AlSb [F-43m], Fe on Al's site, with the pure elements as reservoirs by DFT-HSE06 (remark: a hybrid suits this metal reservoir poorly; not checked against measurements) → formation energy with the Fermi level at midgap 0.95 eV, favoured charge state with the Fermi energy at the middle of the band gap -1 e, formation energy in the 0 charge state with the Fermi level at the valence band maximum 1.52 eV, formation energy in the -1 charge state with the Fermi level at the valence band maximum 1.83 eV
sinoite (Si2ON2), B_i center, with the pure elements as reservoirs by r2SCAN with HSE06 band edges (remark: a lower state may be missing; not checked against measurements) → formation energy with the Fermi level at midgap 4.47 eV, favoured charge state with the Fermi energy at the middle of the band gap 0.00 e